Computed values

1. PdNiS2 in Pmm2: RPBE (remark: doubtful) density of states within about 0.2 eV of the Fermi level 0.232 states/eV per atom
2. IrCuGa6 in P-6m2, at 4 GPa: DFT (LDA) density of states within about 0.2 eV of the Fermi level 0.384 states/eV per atom
3. Pt: DFT-PBEsol density of states within about 0.2 eV of the Fermi level 1.786 states/eV per atom, mean Fermi velocity 4.309 10⁵ m/s, shear modulus (Hill average) 66.99 GPa, Young's modulus (Hill average) 186.7 GPa, elastic constant C11 360.9 GPa, elastic constant C12 255.8 GPa [experiment: shear modulus 61 GPa (fcc), Young's modulus 168 GPa (fcc), C11 347 GPa (cubic, single crystal, 298 K), C12 251 GPa (cubic, single crystal, 298 K)]
4. AuIn4 in Ccce, #68, under biaxial strain of -1% in the (010) plane: WC density of states within about 0.2 eV of the Fermi level 0.402 states/eV per atom